Calculated properties

With DFT (r2SCAN), we obtain for Ti2SnO6 [P-31m] a G-modulus of 119 GPa and a Young's modulus E of 303 GPa.

Calculations on MgBe3Te4 [P-43m] with r²SCAN+rVV10 yield a G-modulus of 28 GPa and a Young's modulus E of 73 GPa.

Calculations on Ti3C2Se [P63/mmc] with DFT (r2SCAN) yield a G-modulus of 143 GPa and a Young's modulus E of 344 GPa.

With DFT (r2SCAN), we obtain for tetragonal scheelite BiVO4 a G-modulus of 46 GPa and a Young's modulus E of 123 GPa.

With DFT (r2SCAN), we obtain for Bi2SnS4 [Pnma] a G-modulus of 17 GPa and a Young's modulus E of 40 GPa.

With DFT (r2SCAN), we obtain for Mo2RuAl4B2 [Cmmm] a G-modulus of 145 GPa and a Young's modulus E of 353 GPa.

With DFT (r2SCAN), we obtain for SnGeSe4 [P4122] a G-modulus of 26 GPa and a Young's modulus E of 64 GPa.

Calculations on Ba3Al6Si2O16 [C2] with DFT (PBEsol) yield a G-modulus of 40 GPa and a Young's modulus E of 102 GPa.

With DFT (r2SCAN), we obtain for ScGeAsO6 [P312] a G-modulus of 110 GPa and a Young's modulus E of 278 GPa.

With DFT (r2SCAN), we obtain for Pt2US4 [I41/a] a G-modulus of 26 GPa and a Young's modulus E of 73 GPa.

With DFT (r2SCAN), we obtain for Zn3SiAs2Se2 [P-4m2] a G-modulus of 38 GPa and a Young's modulus E of 96 GPa.

With DFT (r2SCAN), we obtain for Sr3Ca2Pt4Zn2P6 [P-3m1] a G-modulus of 42 GPa.

Calculations on NiPdO3 [R-3] with DFT (r2SCAN) yield a G-modulus of 86 GPa and a Young's modulus E of 227 GPa.

With DFT (r2SCAN), we obtain for Cs3VSe4 [Pnma] a G-modulus of 5 GPa and a Young's modulus E of 14 GPa.

Calculations on Ti3MoN4 [Pm-3m] with DFT (r2SCAN) yield a G-modulus of 167 GPa and a Young's modulus E of 425 GPa.

Calculations on Mo8BS16Br3 [P-3] with r²SCAN+rVV10 yield a G-modulus of 25 GPa and a Young's modulus E of 64 GPa.

Calculations on IrMoO4 [Cmmm] with r²SCAN+U yield a G-modulus of 100 GPa and a Young's modulus E of 266 GPa.

With r²SCAN+U, we obtain for Ruddlesden–Popper Sr3V2O7 [I4/mmm] a G-modulus of 77 GPa and a Young's modulus E of 197 GPa.

With DFT (PBEsol), we obtain for V5NiSi2 [P-4m2] a G-modulus of 85 GPa and a Young's modulus E of 225 GPa.

Calculations on Cu2PtO3 [Cccm] with r²SCAN+U yield a G-modulus of 44 GPa and a Young's modulus E of 122 GPa.

With DFT (r2SCAN), we obtain for K3PtIn [P-6m2] a G-modulus of 3 GPa and a Young's modulus E of 8 GPa.

With r²SCAN+rVV10, we obtain for Sc2SnSe4 [Pnma] a G-modulus of 23 GPa and a Young's modulus E of 60 GPa.

Calculations on Y5N3S2 [R-3m] with DFT (r2SCAN) yield a G-modulus of 92 GPa and a Young's modulus E of 223 GPa.

Calculations on GaCrO3 [R3c] with DFT (r2SCAN) yield a G-modulus of 113 GPa and a Young's modulus E of 292 GPa.